Simulation summary

According to transition-state theory on optB88-vdW//r²SCAN+rVV10, the reaction C5H7O2* + H2 → Hacac + H* at a full inhibitor layer of acetylacetone (enol) (bound by Hacac + OH* → C5H7O2* + H2O; 3.0 per nm²) on hydroxylated m-ZrO₂(1̄11) with 4.5 bridging OH/nm² (1.33 nm² cell, gas at 10 Pa) (remark: r2SCAN+rVV10 missed its lab check on layers' densities and losses) has an Arrhenius activation energy of the reaction from the adsorbed state at 250 °C of 2.31 eV, a log10(k/s⁻¹) from the adsorbed state at 250 °C of -10.5, a common logarithm of the rate coefficient for the reverse process (per second) at 250 °C of 11.5, a −kB d ln k_des/d(1/T) of the gaseous product at 250 °C of 0.79 eV, a log10 of the desorption rate constant of the gaseous product in s⁻¹ at 250 °C of 11.4 and a log10 of the reaction probability per impingement at T = 250 °C of -24.6.

At the HSE06-D3(BJ) on r²SCAN+rVV10 geometries level, an antiparallel two-layer stack with SnS₂ below, PtSe₂ above and atomic planes ordered AbC BaC from the bottom up (sites lettered from the bottom, anions in capitals, strained to a common lattice) (remark: not checked against measurements) shows an electrostatic potential offset between vacuum plateaus (top minus bottom) of -113.1 mV.

According to r²SCAN+rVV10, the reaction H2O(g) → O(surface) + H2(g) on clean Cu(111) surface after uptake of 9.1 O atoms/nm² (0.66 nm² cell) (remark: this method missed its lab check; a rebuilt layer, which a real surface needn't reach) has a mean differential reaction energy over the range from zero to this coverage of 0.78 eV.

According to RPBE, a single Ir adatom on Ir(111) under 3% of biaxial tension (remark: the same calculation in r2SCAN+rVV10 missed its lab check on metal adatoms) has an energy change on adsorbing an isolated atom on the surface (negative if bound) of -5.330 eV.

According to PBE0-D3(BJ) on r²SCAN+rVV10 geometries, the reaction Si-O + NH3 → Si-NH2 + H-O of one molecule with one Si-O bond in fluorosilicate glass (SiOF) with 7% F (modelled as Si36F8O68) (at one 1.61 Å bond picked for a low transition state, with the attacked Si bonded to 1 F and 3 O, and the leaving O to 2 Si at an angle of 135° to the bond) (remark: barely checked against measurements; the glass is a bond-switching model; other bonds change too; probably about 0.2 eV too low, to judge by coupled cluster on molecules; includes the molecule's move from another atom, where it may react more easily) has an activation energy Ea from the lowest-energy pre-reaction state at the bond of 1.13 eV.

At the one-shot HSE06 on r²SCAN+rVV10 orbitals and geometries level, a vacuum-separated HfO₂ (011) slab containing 8 cation planes and constructed from the non-centrosymmetric orthorhombic structure (space group Pca2_1) (polar axis c, at +3% biaxial strain, bare, faces named by its polarization as cut) (remark: not checked against measurements) shows an energy of the equally strained parent crystal relative to the unstrained bulk monoclinic (P21/c) phase of 132.1 meV per cation.

At the r²SCAN level, a Ga vacancy near the interface of Al2O3 on GaN(0001) (6.1 Å into the GaN from interface 1, the Ga face, (0001), of GaN against Al2O3, at a site bonded to 4 N, Fermi level at the VBM of GaN, against α-Ga) (remark: one site in one model; not converged with the cell's size; not checked against measurements) shows a ΔEf, charge state -3 of 11.44 eV.

According to r²SCAN+SOC + Boltzmann transport with a constant mean free path, ScAg₄ [I4/m] (r2SCAN structure) (remark: not checked against measurements) has a three-axis-averaged transverse orbital Δρ/ρ(0) at Bℓ = 100 T nm (ℓ the mean free path) of 1.1 %, a three-axis-averaged transverse orbital Δρ/ρ(0) at Bℓ = 1000 T nm (ℓ the mean free path) of 30 %, an orbital LMR at B × MFP = 100 T nm (mean of three axes) of 0.64 % and an orbital LMR at B × MFP = 1000 T nm (mean of three axes) of 15 %.